* Ta2Co3Ge (P63/mmc): DFT-r2SCAN bulk modulus K 220 GPa
* LaYO3 (R-3): DFT-r2SCAN bulk modulus K 125 GPa
* CaBiSiO4Cl (P2/c): r2SCAN+rVV10 bulk modulus K 104 GPa
* LiVF3 (R3c): r2SCAN+U bulk modulus K 73 GPa
* CsRbKAuPb3Sn (P21/m): r2SCAN+rVV10 bulk modulus K 17 GPa
* CuNiF7 (Imma): DFT-r2SCAN bulk modulus K 45 GPa
* La2MnAlSi2 (P-3m1): DFT-r2SCAN bulk modulus K 74 GPa
* Zr2VMn3 (P63/mmc): DFT-r2SCAN bulk modulus K 77 GPa
* NaIn4Bi3 (P-3m1): r2SCAN+rVV10 bulk modulus K 28 GPa
* CoSn (R-3m): DFT-r2SCAN bulk modulus K 62 GPa
* CaScCCl (P63mc): DFT-r2SCAN bulk modulus K 73 GPa
* Y2Cr3S12 (P-1): DFT-r2SCAN bulk modulus K 52 GPa
* V2Mo5N8 (P31m): DFT-r2SCAN bulk modulus K 331 GPa
* Mo2O5 (C2/c): r2SCAN+U bulk modulus K 57 GPa
* Cu3FeGa2Rh2O9 (P-6m2): r2SCAN+U bulk modulus K 186 GPa
* YMn2Si2 (I4/mmm): DFT-r2SCAN bulk modulus K 128 GPa